First-principles data

formula & case & method & remark & result \\
\hline
pristine monoclinic HfO2(001) & Al atom (in AlCl2; bonded to 2 Cl, and to 2 O of the surface) of reacted AlCl3 (split into AlCl2 (on Hf and O) and Cl (on Hf)), 0.95 nm⁻² coverage & PBEsol ΔSCF on r2SCAN+rVV10 geometries & not checked against measurements; the surface is metastable, as it has a lower form; other products may be lower & core-level Al 2p3/2 binding-energy shift (relative to Al bonded to 3 Cl in gaseous AlCl3) -3.11 eV \\
(101)-oriented α-cristobalite SiO2 with a single-silanol surface concentration of 4.9 × 10¹⁴ cm⁻² & C atom (in C7H9O3Ru; bonded to H, 2 C and Ru; one of 2 alike) of the adsorbed product of the step O-Ru(EtCp)* + O3 → O-Ru(EtCpO3)* (earlier: Ru(EtCp)(dmpd) binds at O-H and loses dmpd as Hdmpd; dmpd = 2,4-dimethylpentadienyl), 0.61 nm⁻² coverage & PBEsol ΔSCF on r2SCAN+rVV10 geometries & not checked against measurements; the product may have lower forms & core-level C 1s binding-energy shift (relative to C bonded to H, 2 C and Ru in gaseous Ru(EtCp)(dmpd), C-C 1.43 Å, C-Ru 2.22 Å) 0.30 eV \\